Computed values

PET-OMAD-S (machine-learned potential) predicts that PtSSe in P-1, #2 (P-1 ordered phase, 62% dissimilar pairs) (remark: doubtful: it includes the strain energy of another functional's geometry) has an energy difference ΔE with respect to the C2/m ordered configuration of -0.884 meV/atom.
PBE+D3(BJ) gives CsRbLu<sub>2</sub>Se<sub>4</sub> in P1, #1 (remark: doubtful: it includes the strain energy of another functional's geometry) an energy difference ΔE with respect to the C2/m ordered configuration of 0.165 meV/atom.
WC predicts that Na<sub>2</sub>ZnSnO<sub>4</sub> in P1, #1 (remark: doubtful: it includes the strain energy of another functional's geometry) has an energy difference ΔE with respect to the C2/m ordered configuration of 14.01 meV/atom.
WC gives MgZnO<sub>2</sub> in P4/mmm, #123 (remark: doubtful: it includes the strain energy of another functional's geometry) an energy difference ΔE with respect to the C2/m ordered configuration of -1.462 meV/atom.
GFN1-xTB (tight binding) predicts that Ti<sub>2</sub>CN in C2/m, #12 (R-3m site ordering) has an energy difference ΔE with respect to the C2/m ordered configuration of 1.906 meV/atom.
PET-MAD-S 1.6 (machine-learned potential) gives HfZrN2 in P-6m2 an energy difference ΔE with respect to the C2/m ordered configuration of -2.394 meV/atom.
PBE gives ScInN<sub>2</sub> in P-1, #2 an energy difference ΔE with respect to the C2/m ordered configuration of 0.931 meV/atom.
LDA predicts that YSc<sub>2</sub>In<sub>2</sub>N<sub>5</sub> in P1, #1 (remark: doubtful: it includes the strain energy of another functional's geometry) has an energy difference ΔE with respect to the C2/m ordered configuration of 6.911 meV/atom.
PBEsol predicts that Pb2SeTe in C2/m (R-3m order) has an energy difference ΔE with respect to the C2/m ordered configuration of -11.56 meV/atom.
HSE06 gives ScGa<sub>2</sub>Al<sub>2</sub>N<sub>5</sub> in P-1, #2 (remark: doubtful: it includes the strain energy of another functional's geometry) an energy difference ΔE with respect to the C2/m ordered configuration of -0.467 meV/atom.
LDA (VWN) gives Zr<sub>2</sub>CN in C2/m, #12 (remark: doubtful: it includes the strain energy of another functional's geometry) an energy difference ΔE with respect to the C2/m ordered configuration of 1.609 meV/atom.
PBE gives Pb<sub>2</sub>SSe in P-1, #2 (P-1 site ordering) (remark: doubtful: it includes the strain energy of another functional's geometry) an energy difference ΔE with respect to the C2/m ordered configuration of 1.572 meV/atom.
LDA+U gives Li<sub>2</sub>CoTiO<sub>4</sub> in P-1, #2 (remark: doubtful: it includes the strain energy of another functional's geometry) an energy difference ΔE with respect to the C2/m ordered configuration of 52.44 meV/atom.
LDA predicts that NaLiY<sub>2</sub>S<sub>4</sub> in P-1, #2 (P-1 site ordering) (remark: doubtful: it includes the strain energy of another functional's geometry) has an energy difference ΔE with respect to the C2/m ordered configuration of 19.13 meV/atom.
rev-vdW-DF2 gives Hf3ZrSe8 in P-1 (remark: doubtful: it includes the strain energy of another functional's geometry) an energy difference ΔE with respect to the C2/m ordered configuration of -0.048 meV/atom.
LAK predicts that YScN2 in Cm (remark: doubtful: it includes the strain energy of another functional's geometry) has an energy difference ΔE with respect to the C2/m ordered configuration of -4.155 meV/atom.
PET-OMAD-S (machine-learned potential) gives Ta2NbWO8 in C2/m (Immm order) an energy difference ΔE with respect to the C2/m ordered configuration of -2.771 meV/atom.
LDA gives Hf2CN in C2/m (R-3m order) (remark: doubtful: it includes the strain energy of another functional's geometry) an energy difference ΔE with respect to the C2/m ordered configuration of -6.608 meV/atom.
r2SCAN predicts that K2ClBr in R-3m has an energy difference ΔE with respect to the C2/m ordered configuration of -1.609 meV/atom.
r2SCAN gives Pb<sub>2</sub>STe in C2, #5 (remark: doubtful: it includes the strain energy of another functional's geometry) an energy difference ΔE with respect to the C2/m ordered configuration of 2.580 meV/atom.
LDA gives SnGeTe2 in Cm (remark: doubtful: it includes the strain energy of another functional's geometry) an energy difference ΔE with respect to the C2/m ordered configuration of -1.733 meV/atom.
AM05 gives HfNbN2 in C2 (remark: doubtful: it includes the strain energy of another functional's geometry) an energy difference ΔE with respect to the C2/m ordered configuration of 18.14 meV/atom.
PBEsol+U gives FePb<sub>2</sub>TaO<sub>6</sub> in Pmna, #53 (remark: not the ground state; doubtful: it includes the strain energy of another functional's geometry) an energy difference ΔE with respect to the C2/m ordered configuration of 8.116 meV/atom.
LDA predicts that SnGeSe<sub>4</sub> in C2/m, #12 (P-3m1 site ordering) (remark: doubtful: it includes the strain energy of another functional's geometry) has an energy difference ΔE with respect to the C2/m ordered configuration of 1.950 meV/atom.
PBE predicts that Pb<sub>3</sub>Se<sub>2</sub>Te in C2/c, #15 has an energy difference ΔE with respect to the C2/m ordered configuration of 3.488 meV/atom.
HSEsol predicts that Pb<sub>2</sub>ScTaS<sub>6</sub> in Pmna, #53 (remark: doubtful: it includes the strain energy of another functional's geometry) has an energy difference ΔE with respect to the C2/m ordered configuration of 21.10 meV/atom.
LDA gives CaZrC<sub>4</sub> in P2/m, #10 (P-1 ordered phase, 67% dissimilar pairs) (remark: doubtful: it includes the strain energy of another functional's geometry) an energy difference ΔE with respect to the C2/m ordered configuration of 92.01 meV/atom.
PBE gives Li<sub>2</sub>TaNbO<sub>6</sub> in C2/c, #15 (remark: doubtful: it includes the strain energy of another functional's geometry) an energy difference ΔE with respect to the C2/m ordered configuration of 0.670 meV/atom.